First-principles data

Compound, Space group, Functional, Result
GaSnF4, "C2/m, monoclinic", r2SCAN, calculated rate of change of the minimum vertical gap with the natural logarithm of volume 1.05 eV; bulk modulus 23.1 GPa
GdPS, Pnma, r2SCAN, "calculated rate of change of the minimum vertical gap with the natural logarithm of volume 1.58 eV; volume dependence of the magnetic moment, ∂ln m/∂ln V 0.02; bulk modulus 82.5 GPa"
KMnSb, "P4/nmm, tetragonal", r2SCAN+rVV10, "calculated rate of change of the minimum vertical gap with the natural logarithm of volume 0.16 eV; volume dependence of the magnetic moment, ∂ln m/∂ln V 0.16; bulk modulus 28.1 GPa"
YAgW2O8, "C2/m, monoclinic", r2SCAN, calculated rate of change of the minimum vertical gap with the natural logarithm of volume -0.12 eV; bulk modulus 114 GPa